Computed values

compound, case, theory, remark, net spin moment of the cell [μB], largest spin moment on one atom [μB]
wurtzite cadmium sulfide, "substitutional As impurity at the S site, 5.56% As-doped, under -0.8% (0001) epitaxial strain", LDA, doubtful, 0.236, 0.103